First-principles data

We ran ωB97X-D3(BJ) on the ligand-exchange reaction Ir(acac)(CO)$_{2}$ + SiH$_{2}$Cl$_{2}$ → IrCl(CO)$_{2}$ + SiH$_{2}$ClOC(CH$_{3}$)(CHC(CH$_{3}$)(O)) in the gas phase (acac: acetylacetonate) and found that its entropy of reaction at 298 K and 1 bar is 31.8 J/(mol K).
We ran ωB97X-D3(BJ) on the gas-phase proton-transfer reaction SiBr$_{4}$ + (CH$_{3}$)$_{3}$CNH$_{2}$ → SiBr$_{3}$NHC(CH$_{3}$)$_{3}$ + HBr and found that its entropy of reaction at 298 K and 1 bar is -13.1 J/(mol K) and its zero-point energy correction to the reaction enthalpy is -11.4 kJ/mol.
We ran ωB97X-D3(BJ) on the gas-phase proton-transfer reaction B(CH$_{3}$)(OCH$_{3}$)$_{2}$ + CH$_{3}$OH → B(OCH$_{3}$)$_{3}$ + CH$_{4}$ and found that its entropy of reaction at 298 K and 1 bar is -36.9 J/(mol K) and its zero-point energy correction to the reaction enthalpy is -0.7 kJ/mol.
We ran ωB97X-D3(BJ) on TaI$_{5}$ + BCl$_{3}$ → TaClI$_{4}$ + BCl$_{2}$I (gas-phase ligand exchange) and found that its entropy of reaction at 298 K and 1 bar is 20.5 J/(mol K) and its zero-point energy correction to the reaction enthalpy is -0.6 kJ/mol.
We ran PBE0-D3(BJ) on the gas-phase reaction Ir(iPr-amd)3 + H2O → Ir(OH)(iPr-amd)2 + HiPr-amd (iPr-amd: N,N'-diisopropylacetamidinato) (remark: not checked against measurements) and found that its reaction entropy at 298 K and 1 bar is 100 J/(mol K).
When RuOF$_{4}$ + AlI$_{3}$ → RuOF$_{3}$I + AlFI$_{2}$ (gas-phase ligand exchange) is calculated with ωB97X-D3(BJ), the entropy of reaction at 298 K and 1 bar is 24.5 J/(mol K) and the zero-point energy correction to the reaction enthalpy is -0.9 kJ/mol.
When ScCl$_{3}$ + BBr$_{3}$ → ScBrCl$_{2}$ + BBr$_{2}$Cl (gas-phase ligand exchange) is calculated with ωB97X-D3(BJ), the entropy of reaction at 298 K and 1 bar is 16.6 J/(mol K) and the zero-point energy correction to the reaction enthalpy is 0.7 kJ/mol.
When gas-phase ligand exchange between WBr5 and SiH2I2 to form WBr4I and SiH2BrI is calculated with ωB97X-D3(BJ), the entropy of reaction at 298 K and 1 bar is 6.6 J/(mol K) and the zero-point energy correction to the reaction enthalpy is 0.1 kJ/mol.